First-principles data

Formula & Case & Theory & Remark & Result \\
\hline
a-Al₂O₃ (7.2 OH/nm²) & reaction [C2H5S2]* + MoO2Cl2 → Cl* + [C2H5S2]MoO2Cl at a full inhibitor layer of 1,2-ethanedithiol (bound by ethanedithiol + OH* → C2H5S2* + H2O; 2.7 per nm²), less one molecule per cell,, 10 Pa gas pressure, 1.11 nm² cell & transition-state theory on rev-vdW-DF2//r2SCAN+rVV10 & not checked against measurements; one patch of a glass that a learned potential made; the slab has a lower form; with estimated vibrations & log10 of net reaction events per site per second at 250 °C, disregarding competing reactions 3.3; log10 of net reaction events per site per second at 400 °C, disregarding competing reactions 2.2; log10 of net reaction events per site per second at 550 °C, disregarding competing reactions 1.6 \\
bare, unpassivated (001) surface of the monoclinic polymorph of HfO₂ & C atom (in C2H5O; bonded to 2 H, O and C) of reacted EtOH (split into C2H5O (on Hf) and H (on O)), adsorbate coverage of 0.95 per nm² & r2SCAN on r2SCAN+rVV10 geometries & the surface is metastable, as it has a lower form; other products may be lower & net Bader charge of the carbon atom in the ground state 0.47 e; Bader charge of C with the core hole (hole charge included) -0.59 e; adsorbate Bader electron gain in the core-hole state (overstates charge transfer) 0.18 \\
monolayer MoS2, with one top S in 16 missing & etch step CCl4(g) → CCl3 (near the surface, with no covalent bond to it) + Cl (on 3 Mo) (CCl4 breaking its C-Cl bond), periodic surface cell, 1.40 nm² in area & RPBE//r2SCAN+rVV10 & not checked against measurements; the path was followed in a higher electronic state & intrinsic activation energy (relative to the adsorbed reactant) 0.71 eV; ΔETS (relative to the separated reactants) 0.98 eV; activation energy of the reverse reaction 0.39 eV; largest cumulative energy rise between any state and a later one on the reaction pathway 0.98 eV \\
(000-1)-oriented 4H-SiC with its surface capped by H atoms & neutral As atom on Si's site, simulation box cross-sectional area: 0.98 nm2 & r2SCAN+rVV10 & a state is metallic, and so sensitive to the k-mesh & change in the cell's outward dipole (with As in the fourth atomic layer, from the slab with As in the sixth atomic layer) 0.17 e Å \\
amorphous InGaO_x (In/Ga = 3/1) & O atom (bonded to 2 In and 1 Ga; 2.66 Å from the defect) at an O vacancy holding one H (charge +1; as H on metal; the missing O was bonded to 2 In and 2 Ga; nearest metals Ga at 2.0 Å, In at 2.1 Å, Ga at 2.3 Å, In at 2.7 Å and Ga at 3.3 Å) & LAK on r2SCAN geometries & such values missed their lab check; a learned potential made the glass & C_Q(¹⁷O) 4.03 MHz \\
anatase TiO₂ supercell of 8 formula units with 1 Ti replaced by La and 1 H added interstitially & stress-free P1 cell, most stable atomic arrangement found, axes from the ideal anatase lattice (a ≤ b), evaluated for a single domain at 0 K with strain clamped & DFT-PBEsol & the same calculation in r2SCAN+rVV10 missed its lab check; the cell is polar, so this may be a frozen ferroelectric's response & a-axis relative permittivity between −1 and +1 MV/cm 58.9; dielectric polarisation induced along a by a 1 MV cm⁻¹ field in the lower-permittivity sense 4.93 μC cm⁻²; energy storage density at 1 MV/cm along the a axis, in the stiffer sense 2.29 J/cm³; polarization change ΔP along a under 1 MV/cm applied in the dielectrically softer sense 5.32 μC cm⁻²; volumetric energy density on charging to 1 MV cm⁻¹ in the dielectrically softer sense along a 2.49 J/cm³ \\
OSG (SiCOH) with two methyl groups per three Si atoms (modeled as Si₂₇C₁₈O₄₅H₅₄) & reaction Si-O + CH3OH → Si-OCH3 + H-O of one molecule with one Si-O bond, one bond chosen as representative, 1.62 Å long, coordination 3 O + 1 C at the attacked Si and 2 Si at the leaving O, angle at that O 150° & r2SCAN on r2SCAN+rVV10 geometries & not checked against measurements; the glass is a bond-switching model & relative energy ΔE of the reactant complex (free gas + empty glass = 0) -0.12 eV \\
AlN & Au_Al defect, charge state +1, 3 unpaired electrons & DFT-PBEsol & from a small supercell, whose images affect the defect strongly & on-site force constant of Au along the softest direction 9.8 eV/Å²; middle eigenvalue of the on-site force-constant matrix of Au 10.1 eV/Å²; on-site force constant of Au along the stiffest direction 10.1 eV/Å² \\